DFT results

At the rev-vdW-DF2 level, a bilayer of α-In2Se3-type In2S3 (fourfold side up) on α-In2Se3-type In2S3 (fourfold side down) midway between AbBcA BaCcB and AbBcA CbAaC stacking (under a vertical pressure of 1 GPa, sites lettered from the bottom, anions in capitals) (remark: not checked against measurements; a layer's own planes slip at some shifts, so it may keep its form only by symmetry) shows an energy (enthalpy) relative to AbBcA BaCcB stacking of 33.95 meV per unit cell and a vertical separation between the closest atomic planes of neighboring layers of 2.874 angstrom.